First-principles data

| compound | symmetry | theory | result |
|---|---|---|---|
| La2YPt2 | No. 127 | DFT (PBE) | net magnetic moment μ 0.00 Bohr magnetons per atom |
| MnFeGa | No. 194 | r2SCAN meta-GGA | net magnetic moment μ 2.00 Bohr magnetons per atom |
| zinc tetracyanoplatinate (ZnPt(CN)4) | No. 132 | r2SCAN meta-GGA | mass density 3.14 g/cm3; energy above the convex hull of competing phases 225 meV/atom; cohesive energy 5.58 eV per atom |
| Rb2LaSbSe4 | No. 8 | r2SCAN+rVV10 | heat of formation -1.42 eV per atom |
| RaMn2ThO6 | No. 123 | r2SCAN+U | average volume per atom 12.6 A^3/atom |
| CuNiF6 | No. 14 | r2SCAN+U | average volume per atom 10.8 A^3/atom |
| Cr2GeAsO8 | Imm2 | r2SCAN meta-GGA | maximum local moment m_max 2.14 μB; spontaneous magnetization 0.00 T; ferromagnetic stabilization energy relative to the lowest competing magnetic order -7 meV per magnetic atom |
| Ba2Lu2S5 | No. 38 | r2SCAN+rVV10 | net magnetic moment μ 0.00 Bohr magnetons per atom |